Within DFT (r2SCAN), orthorhombic Zr₃Ga₅ [Cmcm] is found to have a formation energy of -0.67 eV/atom. Within r2SCAN+rVV10, trigonal W₄P₄Se₅S₆ [P3] is found to have a formation energy of -0.52 eV/atom. orthorhombic HfFeSi [Pnma] was studied in r2SCAN+rVV10, where its formation energy equals -0.70 eV/atom. monoclinic CoPS₄ [C2/m] was studied in r2SCAN+rVV10, where its formation energy equals -0.37 eV/atom.